First-principles data

Task: estimate the r2SCAN+rVV10 result for polar orthorhombic (Pca21) HfO2 with La on 12.5% of the cation sites, Ti on 6.25% of the cation sites and compensating vacancies on 3.12% of the O sites (stress-free, one quasi-random Hf26La4Ti2O62 cell) (remark: the polar phase is strongly distorted).
Answer: Born effective charge Z* of La (average) 4.32 e, Born effective charge Z* of Hf (average) 5.20 e, Born effective charge Z* of Ti (average) 4.88 e and Born effective charge Z* of O (average) -2.62 e

Task: estimate the r2SCAN+rVV10 result for a free-standing (-111) film of 5 cation layers cut from monoclinic (P21/c) ZrO2 (at +1.5% biaxial strain, bare) (remark: not checked against measurements; the k-mesh can miss a band edge).
Answer: two-surface average ionization energy (IE) 6.77 eV, electron affinity χ (two-surface average) 2.82 eV and calculated electronic band gap (counting any surface states) 3.95 eV

Q: What does r2SCAN give for an H atom (neighbours Ga at 1.57 Å (which has 3 O); nearest O at 2.38 and 2.42 Å) at an O vacancy holding one H (charge -1; as H on metal; the missing O was bonded to 2 Ga and 1 Zn; nearest metals Ga at 1.4 Å, Zn at 1.5 Å, Ga at 2.1 Å, Zn at 3.1 Å and Ga at 3.3 Å) in amorphous gallium zinc oxide with an atomic Ga:Zn ratio of 2:1 (remark: such values missed their lab check, which had only other elements; a learned potential made the glass; metals trap two of the electrons, and in HSE06 such forms are almost never as stable as charge +1)?
A: The C_Q(²H) is 0.076 MHz and the EFG tensor asymmetry is 0.12.

Q: What does ωB97M-V/SMD//B3LYP-D4 with no outer waters give for the reaction [Fe(H₂O)₆]³⁺ + C₂H₂N₃⁻ ⇌ [Fe(C₂H₃N₃)(OH)(H₂O)₄]²⁺ + H₂O in aqueous solution (ligand, in any protonation state: 1,2,4-triazole) (remark: this method missed its lab check; the method's mean absolute error on like measurements is 8.1 log units)?
A: The log K for binding at 25 °C is 23.1 and the standard reaction Gibbs energy at 25 °C is -131.8 kJ mol⁻¹.